Simulation summary

Within HSE06 on r2SCAN geometries, an O atom (bonded to 3 In and 1 Zn; 3.04 Å from the defect) at an O vacancy (charge 0; the missing O was bonded to 2 In and 1 Zn; nearest metals In at 1.7 Å, Zn at 1.8 Å, In at 1.9 Å, In at 3.3 Å and Zn at 3.3 Å) in amorphous indium gallium zinc oxide with an atomic ratio of In:Ga:Zn = 3:1:1 (remark: such values missed their lab check; a learned potential made the glass; it may ionize in a larger cell; includes a lasting rearrangement of the glass) is found to have a C_Q(¹⁷O) of -2.12 MHz.
An O atom (bonded to 1 In, 1 Ga and 1 Zn; 3.74 Å from the defect) (the lower in coupling of 2 such) at an O vacancy holding one H (charge +1; as H on metal; the missing O was bonded to 1 Ga and 2 Zn; nearest metals Ga at 1.9 Å, Zn at 2.1 Å, Zn at 2.2 Å, Zn at 3.0 Å and Ga at 3.0 Å) in amorphous InGaZnO4 of low density (5.24 g/cm³) was studied in HSE06 on r2SCAN geometries (remark: such values missed their lab check; a learned potential made the glass; includes a lasting rearrangement of the glass), where its C_Q(¹⁷O) equals 4.25 MHz.
An O atom (bonded to 4 Zn; 3.22 Å from the defect) at an O vacancy holding one H (charge +1; as H on metal; the missing O was bonded to 1 Ga and 2 Zn; nearest metals Ga at 1.9 Å, Zn at 2.0 Å, Zn at 2.6 Å, Zn at 2.8 Å and Zn at 2.9 Å) in amorphous Ga-Zn oxide (Ga:Zn = 1:5) was studied in r²SCAN (remark: such values missed their lab check; a learned potential made the glass; includes a lasting rearrangement of the glass; the sign means little, as η is near 1), where its C_Q(¹⁷O) equals -2.40 MHz and its electric field gradient asymmetry parameter equals 0.92.
Within r²SCAN, an O atom (bonded to 2 In and 1 Zn; 2.69 Å from the defect) at an O vacancy holding one H (charge -1; as H on metal; the missing O was bonded to 1 In, 1 Ga and 1 Zn; nearest metals Ga at 1.8 Å, Zn at 2.1 Å, In at 2.7 Å, In at 3.0 Å and Zn at 3.0 Å) in amorphous In-Ga-Zn oxide (In:Ga:Zn = 5:1:6) (remark: such values missed their lab check; a learned potential made the glass; it may ionize in a larger cell; metals trap two of the electrons, and in HSE06 such forms are almost never as stable as charge +1; includes a lasting rearrangement of the glass) is found to have a C_Q(¹⁷O) of 5.32 MHz and an electric field gradient asymmetry parameter of 0.28.
Within HSE06 on r2SCAN geometries, an O atom (bonded to 2 In and 1 Ga at 1.86 to 2.13 Å) in amorphous indium gallium zinc oxide with an atomic ratio of In:Ga:Zn = 4:2:3 (non-defective cell, melt-quench realization 5) (remark: such values missed their lab check; a learned potential made the glass) is found to have a C_Q(¹⁷O) of 5.18 MHz.
Within HSE06 on r2SCAN geometries, an O atom (neighbours Zn at 1.86 Å (which has 3 O), Ga at 1.87 Å (4 O), Ga at 1.97 Å (4 O); 2.21 Å from the defect) at an O vacancy (charge +2; the missing O was bonded to 1 Ga and 3 Zn; nearest metals Ga at 2.1 Å, Zn at 2.2 Å, Zn at 2.4 Å, Zn at 3.1 Å and Zn at 3.1 Å) in amorphous gallium zinc oxide with an atomic Ga:Zn ratio of 1:2 (remark: such values missed their lab check; a learned potential made the glass; the sign means little, as η is near 1) is found to have a C_Q(¹⁷O) of 5.23 MHz and an electric field gradient asymmetry parameter of 0.94.
Within LAK on r2SCAN geometries, an O atom (bonded to 1 In, 1 Ga and 1 Zn; 2.93 Å from the defect) at interstitial H (charge -1; as H on metal; nearest metals Zn at 1.8 Å, In at 1.9 Å, Zn at 2.9 Å, Ga at 3.0 Å and Zn at 3.2 Å) in amorphous indium gallium zinc oxide with an atomic ratio of In:Ga:Zn = 1:1:2 (remark: such values missed their lab check; a learned potential made the glass; usually not the lowest form at this charge) is found to have a C_Q(¹⁷O) of 4.87 MHz.
An O atom (bonded to 2 Ga and 1 Zn at 1.84 to 2.00 Å) in amorphous indium gallium zinc oxide with an atomic ratio of In:Ga:Zn = 1:3:2 (non-defective cell, melt-quench realization 7) was studied in HSE06 on r2SCAN geometries (remark: such values missed their lab check; a learned potential made the glass), where its C_Q(¹⁷O) equals 4.22 MHz.
An O atom (bonded to 3 In and 1 Zn; 3.20 Å from the defect) at an O vacancy holding two H (charge +2; as one H on metal and a hydroxyl; the missing O was bonded to 2 In and 1 Zn; nearest metals In at 2.0 Å, In at 2.1 Å, Zn at 2.3 Å, In at 3.2 Å and Zn at 3.3 Å) in amorphous indium gallium zinc oxide with an atomic ratio of In:Ga:Zn = 5:1:3 was studied in LAK on r2SCAN geometries (remark: such values missed their lab check; a learned potential made the glass), where its C_Q(¹⁷O) equals 3.09 MHz.
An O atom (bonded to 3 Ga and 1 Zn at 1.87 to 2.46 Å) in amorphous indium gallium zinc oxide with an atomic ratio of In:Ga:Zn = 1:4:1 (non-defective cell, melt-quench realization 1) was studied in HSE06 on r2SCAN geometries (remark: such values missed their lab check; a learned potential made the glass), where its C_Q(¹⁷O) equals 3.36 MHz.
Within HSE06 on r2SCAN geometries, an O atom (bonded to 3 In and 1 Ga at 2.00 to 2.45 Å) in amorphous indium gallium zinc oxide with an atomic ratio of In:Ga:Zn = 3:1:2 (non-defective cell, melt-quench realization 6) (remark: such values missed their lab check; a learned potential made the glass) is found to have a C_Q(¹⁷O) of -2.06 MHz.
Within r²SCAN, an O atom (bonded to 4 Zn at 1.89 to 2.39 Å) in amorphous In-Zn oxide (In:Zn = 1:5) (defect-free, quenched sample 2) (remark: such values missed their lab check; a learned potential made the glass) is found to have a C_Q(¹⁷O) of 2.98 MHz and an electric field gradient asymmetry parameter of 0.23.
An O atom (bonded to 2 Ga and 1 Zn; to 1 In, 1 Ga and 1 Zn without the defect; 3.64 Å from the defect) at an O vacancy (charge 0; the missing O was bonded to 1 In and 3 Ga; nearest metals In at 1.8 Å, Ga at 2.0 Å, Ga at 2.3 Å, Ga at 2.3 Å and Zn at 3.5 Å) in amorphous indium gallium zinc oxide with an atomic ratio of In:Ga:Zn = 2:3:1 was studied in LAK on r2SCAN geometries (remark: such values missed their lab check; a learned potential made the glass), where its C_Q(¹⁷O) equals 4.79 MHz.
An O atom (bonded to 2 In and 1 Ga; 2.68 Å from the defect) at interstitial H (charge -1; as a hydroxyl; nearest metals In at 2.5 Å, Zn at 2.5 Å, In at 2.6 Å, In at 2.6 Å and Zn at 2.7 Å) in amorphous indium gallium zinc oxide with an atomic ratio of In:Ga:Zn = 2:1:1 was studied in r²SCAN (remark: such values missed their lab check; a learned potential made the glass; metals trap two of the electrons, and in HSE06 such forms are almost never as stable as charge +1), where its C_Q(¹⁷O) equals 5.63 MHz and its electric field gradient asymmetry parameter equals 0.84.
An O atom (bonded to 4 In; 3.47 Å from the defect) at an O vacancy (charge 0; the missing O was bonded to 3 In and 1 Ga; nearest metals Ga at 1.6 Å, In at 1.9 Å, In at 2.4 Å, In at 2.5 Å and In at 3.7 Å) in amorphous In-Ga oxide (In:Ga = 3:1) was studied in HSE06 on r2SCAN geometries (remark: such values missed their lab check; a learned potential made the glass), where its C_Q(¹⁷O) equals -1.59 MHz.
An O atom (bonded to 2 Ga and 1 Zn; 2.87 Å from the defect) at an O vacancy holding one H (charge +1; as H on metal; the missing O was bonded to 1 Ga and 3 Zn; nearest metals Zn at 1.7 Å, Zn at 1.9 Å, Zn at 2.1 Å, Ga at 2.7 Å and In at 3.5 Å) in amorphous In-Ga-Zn oxide (In:Ga:Zn = 1:2:1) was studied in LAK on r2SCAN geometries (remark: such values missed their lab check; a learned potential made the glass), where its C_Q(¹⁷O) equals 4.90 MHz.